Calculated properties

We ran r2SCAN on the (Cu$_{\mathrm{i}}$–C$_{\mathrm{O}}$) defect complex in α-Al$_2$O$_3$ (charge -1, C1 symmetry, local vibrational mode: the highest of 2) and found that its share of the mode's kinetic energy (on the defect's C) is 0.82, its share of the mode's kinetic energy (on an Al 1.86 Å from the defect's C) is 0.06, its share of the mode's kinetic energy (on an Al 1.89 Å from the defect's C) is 0.04 and its angle of the motion from the c axis (for the defect's C) is 45 degrees.

When S on O's site next to interstitial H in wurtzite ZnO (P63mc) (charge +1, atom: O with 1 H at 0.98 Å and 3 Zn at 2.03 to 2.07 Å, 1.0 Å from the defect) is calculated with HSE06 ΔSCF on r2SCAN geometries (remark: such values missed their lab check), the core-level O 1s binding-energy shift (relative to the perfect crystal) is 2.18 eV.

When a stack of amorphous HfO2 on monolayer MoS2 (at interface 1) is calculated with r2SCAN+rVV10 (remark: one small model of the interface; the same calculation in HSE06 missed its lab check), the valence band offset (VBM of monolayer MoS2 less that of amorphous HfO2) is 0.41 eV and the conduction band offset (CBM of amorphous HfO2 less that of monolayer MoS2) is 2.27 eV.

When Al(CH$_3$)$_3$Cl on Mo(111) is calculated with optB88-vdW//rev-vdW-DF2 (remark: the same calculation in rev-vdW-DF2 missed its lab check; some starts fell apart, so it may be short-lived), the formation energy (against Al(s), CH4(g), HCl(g) and H2(g)) is -1.82 eV.

When the W$_{\mathrm{Ti}}$ defect in Ti$_2$N (P4$_2$/mnm) is calculated with optB86b-vdW on r2SCAN geometries (remark: not checked against measurements), the solution energy (against bulk W and bulk Ti) is 1.46 eV.

When the reaction Hf(hfac)4* + 4 H* (on O) → Hf vacancy holding 4 H + Hf(hfac)4(g) at a top Hf atom (originally bonded to 5 O) on clean amorphous HfO$_2$ surface (lateral cell area of 1.19 nm²) is calculated with rev-vdW-DF2//r2SCAN+rVV10 (remark: not checked against measurements; a state may be metastable; crowded by its periodic images; one patch of a glass that a learned potential made), the desorption energy of the etch product is 1.84 eV.

We ran ωB97M-V/SMD//B3LYP-D4 on the aqueous cleavage of the Si-O bond of Si(OH)-O at a bridgehead of the cage Si(OSiH2O)3SiH (a cluster model of SiO2) by OH⁻ (3 further explicit waters, etchant at 1 mol/L, associative path) (remark: this method missed its lab check) and found that its electronic energy of the reactant complex relative to the separated reactants is -97.8 kJ/mol, its electronic energy of the first transition state relative to the separated reactants (Si-O forms and 2 H transfers) is -30.0 kJ/mol, its electronic energy of the intermediate relative to the separated reactants (adduct) is -89.3 kJ/mol, its electronic energy of the second transition state relative to the separated reactants (Si-O breaks) is -65.4 kJ/mol and its electronic energy of the product complex relative to the separated reactants is -100.2 kJ/mol.

When gas-phase abstraction from Si(OCH$_3$)$_4$ by atomic hydrogen to form Si(OCH$_2$)(OCH$_3$)$_3$ and H$_2$ is calculated with transition-state theory with Eckart tunneling on PBE0-D3(BJ)//ωB97X-D3(BJ), the log10 of the rate constant in cm³ molecule⁻¹ s⁻¹ (100 °C, high-pressure limit) is -12.5, the log10 of the rate constant in cm³ molecule⁻¹ s⁻¹ (200 °C, high-pressure limit) is -12.1, the log10 of the rate constant in cm³ molecule⁻¹ s⁻¹ (300 °C, high-pressure limit) is -11.7 and the log10 of the rate constant in cm³ molecule⁻¹ s⁻¹ (400 °C, high-pressure limit) is -11.5.

We ran r2SCAN on a Ga atom (bonded to 4 O; 2.86 Å from the defect) at an O vacancy holding two H (charge 0; as two H on metals; the missing O was bonded to 3 Ga; nearest metals Ga at 1.7 Å, Ga at 1.9 Å, Ga at 2.1 Å, Ga at 2.9 Å and Ga at 3.2 Å) in amorphous Ga$_2$O$_3$ (remark: such values missed their lab check; a learned potential made the glass) and found that its quadrupole coupling C_Q of ⁷¹Ga is 25.7 MHz and its field-gradient asymmetry η is 0.50.

When the Y$_{\mathrm{Si}}$ defect in zincblende GeSi is calculated with DD-RSH-CAM (remark: this method missed its lab check), the highest stable charge is 1 e and the lowest stable charge is -1 e.

When an excess Cd atom dissolved in fluorosilicate glass (SiOF) at 7% F (Fermi level at the middle of the band gap) is calculated with r2SCAN (remark: not checked against measurements; the glass is a bond-switching model; no lower charge was tried), the most stable charge state is 0.00 e.

When an isolated system of one neutral germanium atom and one neutral thallium atom (lowest electronic state found, interaction energy divided by the bare nuclear Coulomb repulsion) is calculated with scalar-relativistic r2SCAN (remark: not checked against measurements; lacks spin-orbit coupling, which matters here), the screening function (1.1 Å apart) is 0.00400, the screening function (1.2 Å apart) is 0.00275, the screening function (1.3 Å apart) is 0.00189, the screening function (1.4 Å apart) is 0.00130, the screening function (1.5 Å apart) is 0.000881 and the screening function (1.6 Å apart) is 0.000587.

We ran LAK on F on O's site in a stack of amorphous HfO2 and amorphous SiO2 between TiN(001) electrodes with 1.7 more O per nm² (11.0 Å from the electrode's outer plane at interface 1 (with the amorphous HfO2) and 1.2 Å from the boundary between the oxides, in the amorphous HfO2, at a site bonded to 3 Hf, 8.6×10¹³ per cm²) (remark: one site in one model) and found that its charge state at the electrode's Fermi level is 1 e, its number of Bader electrons that the electrode gains from the defect is 0.43 and its Bader charge of the F atom is -0.81 e.

When the Ni$_{\mathrm{i}}$ defect in CoSi$_2$ (Fm$\bar{3}$m) is calculated with r2SCAN, the relaxation volume (192-site supercell) is 4.1 Å³, the distance from the defect atom to the nearest Si atom is 2.44 Å and the Bader charge of the Ni defect atom is -0.11 e.

When gaseous SiFBr3 (name: tribromofluorosilane) is calculated with B2GP-PLYP-D3(BJ)//ωB97X-D3(BJ), the vertical ionization energy is 10.82 eV and the adiabatic ionization energy is 10.55 eV.

When Cl substituting for Al at the coincidence interface of Al-terminated θ-CuAl2(001) with TiN(001) (one solute per 0.72 nm² of interface, lattice-matched at 1:4 surface cells with a 0° twist, mismatch strain of 0.3% and 0.3% taken up by TiN) is calculated with RPBE (remark: the same calculation in r2SCAN missed its lab check; an idealized interface, with no sites tried inside the TiN), the Rice-Wang change in the work of separation per solute atom (negative if embrittling) (solute on the TiN fracture surface) is -1.97 eV.